Calculated properties

tetragonal PdPt2Al in P4/mmm; SevenNet-0 (machine-learned potential); bulk modulus: 188 GPa
tetragonal MnCoPd2Pt8 in I4mm; HSE06; density of states within about 0.4 eV of the Fermi energy: 0.595 states/eV per atom; spin polarization ratio near the Fermi energy: 21.40 %; max. atomic spin moment ms: 4.307 μB
tetragonal KGaPbS4 in I-4; BEEF-vdW; reciprocal of the direction-averaged inverse hole effective mass: 1.548 m_e
monoclinic TaWZrS6 in Cm; BEEF-vdW; density of states within about 0.2 eV of the Fermi energy: 0.387 states/eV per atom